First-principles data

compound & symmetry & case & functional & remark & result & observed \\
\hline
ordered W0.5Mo0.5O3 & Pmc21 & (001)-plane biaxial strain: +1% & rev-vdW-DF2 & - & volume 13 Å³ per atom & - \\
PbCdS2 & P3m1 & - & PBE & - & calculated direct band gap 1.913 eV & - \\
ordered Si0.5Ge0.5O2 & P21/c & - & PBE & without LO-TO splitting & highest Γ-point phonon frequency 845 1/cm & - \\
FeCo7 & Cmm2 & - & EAM (force field) & - & lowest ω_opt(Γ) (< 0 if imaginary) 121.6 1/cm & - \\
Li2TaNbO6 & R-3 & - & PBEsol & - & direction-averaged hole mass mh (harmonic mean) 1.687 m₀; modulus of rigidity (Hill average) 99.42 GPa; modulus of elasticity (Hill average) 243.9 GPa; C11 270.4 GPa; C12 51.78 GPa & - \\
SnMoS4 & P-6m2 & - & rev-vdW-DF2 & - & lowest ω_opt(Γ) (< 0 if imaginary) 31.20 1/cm & - \\
AuSn2Sb2 & Aea2 & (001)-plane biaxial strain: +1% & r²SCAN & doubtful: it relaxed to a cell whose proportions differ from the given one's by over 8% & mean density of states in a window of roughly ±0.2 eV centred on EF 0.411 states/eV per atom; average in-plane stress (σxx + σyy)/2 (tensile > 0) 1.820 GPa & - \\
CaMgZn4As4 & P2/m & shear strain of +0.75% between the [100] and [010] directions & mBJ & - & calculated band gap 0.8 eV & - \\
Ge2Pb9C & P3m1 & - & PET-MAD-S 1.6 (machine-learned potential) & - & bulk modulus 36 GPa & - \\
MoReTe4 & Cm & - & rev-vdW-DF2 & - & volume 26 Å³ per atom & - \\
NbTa2O6 & P-3m1 & (0001)-plane biaxial strain: -2.4% & CHGNet 0.3.0 (machine-learned potential) & - & energy difference ΔE with respect to the unstrained lattice 7.750 meV per atom; average in-plane stress (σxx + σyy)/2 (tensile > 0) -3.597 GPa & - \\
WC-type NbN & P-6m2 & -0.5% biaxial strain in the (0001) plane & LDA+SOC & - & calculated band gap 0.0 eV & unstrained NbN (δ, cubic, Fm-3m): band gap 0 eV (a metal, no gap) \\
AlIn3O6 & Cm & - & MACE-MPA-0 (machine-learned potential) & - & lowest ω_opt(Γ) (< 0 if imaginary) -85.25 1/cm & - \\
6H-SiC & P63mc & at 12 GPa, started as P63mc (form 2) & PW91 & - & calculated direct band gap 3.156 eV & SiC (cubic, F-43m) at ambient pressure: smallest direct gap 6.0 eV (300 K) \\
TiGe2O6 & C222 & under 2.5 GPa pressure & GLLB-SC & - & calculated direct band gap 7.114 eV & - \\
lonsdaleite (C) & P63/mmc & -4.5% biaxial strain in the (10-10) plane & PET-OMat-S (machine-learned potential) & - & energy difference ΔE with respect to the unstrained lattice 97.25 meV per atom; average in-plane stress (σxx + σyy)/2 (tensile > 0) -65.79 GPa & - \\